First-principles data

t-phase Hf0.5Zr0.5O2 (P42/nmc) with 3.12% Ba (cation-site basis) and 1.56% compensating O vacancies (O-site basis), lattice-matched to the polar phase's (001) plane under -3% biaxial strain, own minimum-energy orientation, cation disorder from a single Zr16Hf15BaO63 SQS by DFT-LDA (remark: the same calculation in r2SCAN+rVV10 missed its lab check; the tetragonal cell is distorted, and is tetragonal only on average) => relative energy (polar Pca2_1 film = 0) 9.1 meV per formula unit
non-crystalline SiOₓ of composition x = 1.5 (Si44O66 cell), reaction Si-O + NH3 → Si-NH2 + H-O of one molecule with one Si-O bond, product structure from scission of a representative 1.63 Å bond in a 156° Si–O–Si bridge, target Si originally bound to 4 O, departing O to 2 Si by r2SCAN+rVV10 (remark: the glass is a bond-switching model) => Si(attacked)–O(leaving) distance 3.43 Å, Si(attacked)–N(molecule) distance 1.72 Å, distance d(N–H) between the molecule's N and the H being transferred 1.65 Å, distance d(O–H) between the leaving and transferred atoms 1.00 Å
single Pd dopant replacing a host atom 2.2 Å under the Ta(110) surface by RPBE on rescaled rev-vdW-DF2 geometries (remark: the same calculation in rev-vdW-DF2 missed its lab check on pure metals) => formation energy of substitutional Pd on the Ta site (referenced to the elemental solids) -0.20 eV, energy of segregation from the corresponding site 4.6 Å deep to this site (negative if favorable) 0.52 eV
MoO2Br2(ads) → MoO2Br(ads) + Br(ads) on Mo3Si(110) (Si termination, Cl precoverage 7.4 nm⁻²), lateral cell area: 1.35 nm² by RPBE//rev-vdW-DF2 (remark: the layer rearranges into a higher form than its reference, and a lower one may exist; the barrier may be far too high, as the top wasn't joined to the reactant; no saddle, as the path falls straight to the products) => Ea along the proposed path (from the adsorbed reactant) 1.89 eV, energy of the highest point on the proposed path relative to the gas-phase reactant 1.95 eV
p(2×2)-O on Ru(0001) at a quarter monolayer in hcp hollows, band of the W-F stretch of F bonded to W (one mode per cell) at the reacting site after the step WF6 → WF5* + F*, A_cell = 1.0 nm² by r2SCAN+rVV10 (remark: not checked against measurements; the product may have lower forms) => IR band intensity per simulation cell (electric field along the surface normal) 25 km/mol
an S vacancy with added 2 H near the interface of amorphous SiO2 on monolayer MoS2, 1.5 Å into the monolayer MoS2 from interface 1 by r2SCAN+rVV10 (remark: one site in one model; a broken-symmetry spin state; not checked against measurements) => binding energy against dissociation into 2 free H atoms (positive = bound), with charge -1 conserved 4.96 eV, binding energy (positive if bound) relative to 2 free H atoms (Fermi level at the CBM of monolayer MoS2) 4.96 eV
amorphous Si2N2O with NH2, OH and NH surface densities of 1.7, 3.4 and 3.4 nm⁻², respectively, etch step (*NH)2(*O)Si(OH) + HF(g) + HF(g) → (*NH)2SiF(OH) + *OH + HF(g) (HF breaking the Si-O back bond, with a second HF as the proton's relay), central Si with r(Si–O) = 1.62, 1.66 Å and r(Si–N) = 1.70, 1.73 Å before reaction, scissile bond 1.66 Å, A_cell = 1.18 nm² by HSE06-D3(BJ)//r2SCAN+rVV10 (remark: its edge-sharing tetrahedra may be unusually reactive; one patch of a glass that a learned potential made; one site of one small amorphous model; the surface is metastable, as it has a lower form) => calculated electronic gap of the thin product slab (surface states included, no gas-phase products present) 5.25 eV, E_HOMO − E_vac of the slab (after the step, any gaseous product desorbed) -6.76 eV, slab LUMO energy vs. vacuum after reaction, with any gas-phase product removed -1.51 eV
reactant complex of the gas-phase abstraction Ta((CH3)3CN)(N(CH3)2)3 + CH3 → Ta(CH3C(CH2)(CH3)N)(N(CH3)2)3 + CH4, calculated as a doublet by PBE0-D3(BJ)//ωB97X-D3(BJ) (remark: not checked against measurements) => H − H(separated reactants) at 298 K -5.2 kJ mol⁻¹